Calculated properties

SnGaPt6Ba2 (C2/m) was studied in DFT-r2SCAN (remark: metallic, and in good metals electrons carry most of the heat), where its bulk over shear modulus equals 2.84, its longitudinal sound speed equals 3.46 km/s, its transverse sound speed equals 1.70 km/s, its mean sound speed equals 1.91 km/s, its Debye temperature equals 199 K and its minimum lattice thermal conductivity equals 0.47 W/(m K).
Within DFT-r2SCAN, PbBa (Cmcm) (remark: metallic, and in good metals electrons carry most of the heat) is found to have a bulk over shear modulus of 1.75, a longitudinal sound speed of 2.64 km/s, a transverse sound speed of 1.50 km/s, a mean sound speed of 1.67 km/s, a Debye temperature of 143 K and a minimum lattice thermal conductivity of 0.26 W/(m K).
Within DFT-r2SCAN, AlInZnY2 (P2_1/m) (remark: metallic, and in good metals electrons carry most of the heat) is found to have a bulk over shear modulus of 1.89, a longitudinal sound speed of 4.56 km/s, a transverse sound speed of 2.54 km/s, a mean sound speed of 2.83 km/s, a Debye temperature of 294 K and a minimum lattice thermal conductivity of 0.65 W/(m K).
Al12Fe (Im-3) was studied in DFT-r2SCAN (remark: metallic, and in good metals electrons carry most of the heat), where its bulk over shear modulus equals 1.31, its longitudinal sound speed equals 7.65 km/s, its transverse sound speed equals 4.70 km/s, its mean sound speed equals 5.19 km/s, its Debye temperature equals 616 K and its minimum lattice thermal conductivity equals 1.5 W/(m K).